compound & space group & case & theory & remark & result \\
\hline
CrFCl$_{2}$ & Immm & Br$_{Cl}$ center, 1 out of 16 & rVV10 & - & net spin moment of the cell 0.000 μB; largest spin moment on one atom 2.451 μB \\
ordered Zr$_{0.5}$Ti$_{0.5}$TaN$_{2}$ & Pmm2 & Mo$_{Ti}$ center, 1 out of 4 & r2SCAN+SOC & - & density of states within about 0.4 eV of the Fermi level 0.329 states/eV per atom \\
ScZrSnC & P63mc & (11-20) surface, 8.3 Å film & EV93 & - & density of states within about 0.2 eV of the Fermi level 0.575 states/eV per atom \\
ordered Mg$_{1.5}$Cd$_{0.5}$IrSi & Cm & - & PBEsol & - & density of states within about 0.4 eV of the Fermi level 0.222 states/eV per atom \\
Zr$_{2}$V$_{3}$Pt & P6$_{3}$/mmc & - & HSE06 & doubtful: it includes the strain energy of another functional's geometry & formation energy -0.48 eV/atom \\
Au$_{3}$Cu & Pm$\bar{3}$m & Nb$_{Cu}$ center, 1 out of 8 & optPBE-vdW & doubtful: it includes the strain energy of another functional's geometry & substitution energy 0.64 eV \\
ordered W$_{0.5}$Mo$_{0.5}$S$_{0.5}$Te$_{1.5}$ & Pm & Cl$_{Te}$ center (site 3 of 6), 1 out of 12 & PBEsol+DMFT & - & largest lasting moment of a d shell in the paramagnet 0.117 μB; largest instantaneous moment of a d shell 1.746 μB \\
ScTa$_{2}$Ru & Immm & (010) facet, thickness t = 9.0 Å & r2SCAN & - & mean distance to the nearest neighbour 2.669 Å; distance between the film's outermost nuclei 6.804 Å; shortest distance between two atoms 2.590 Å \\
La$_{2}$Ru$_{2}$Ga$_{2}$C & C2/m & (010) facet, thickness t = 10.6 Å & r2SCAN & - & density of states within about 0.2 eV of the Fermi level 0.639 states/eV per atom \\
UPAs & P4/nmm & (100) surface, 5.7 Å film & PBEsol & - & surface energy 1.64 J/m2 \\
NaTi$_{5}$Se$_{8}$ & C2/m & neutral Se$_{i}$ center, supercell of 28 atoms & r2SCAN & - & largest shift of a host atom 0.833 Å \\
Ba$_{2}$TaRuO$_{6}$ & P4/mmm & P$_{O}$ center (next to 2 Ta), 1 out of 24 & r2SCAN+rVV10 & - & density of states within about 0.4 eV of the Fermi level 0.238 states/eV per atom; spin polarisation near the Fermi level -65.24 %; net spin moment of the cell 5 μB; largest spin moment on one atom 0.804 μB \\
AgCuIn$_{4}$ & Fmmm & - & HSE06 & - & density of states within about 0.4 eV of the Fermi level 0.312 states/eV per atom \\
ordered AlP$_{0.25}$As$_{0.5}$Sb$_{0.25}$ & Amm2 & neutral v$_{Al}$ center (next to 2 As and 2 P), supercell of 32 atoms & r2SCAN+D3(BJ)-ATM & - & calculated widest gap near the Fermi level 1.199 eV; calculated gap between filled and empty levels 0.000 eV \\
Hf$_{2}$TiPt$_{9}$ & P4/mmm & neutral v$_{Hf}$ center, 48-atom simulation cell, with respect to the elemental phases & r2SCAN+D3(BJ)-ATM+SOC & doubtful: it includes the strain energy of another functional's geometry & formation energy 4.10 eV \\
B$_{2}$S$_{2}$O$_{9}$ & C2 & - & HSE06+D3 & - & calculated smallest direct gap 9.540 eV \\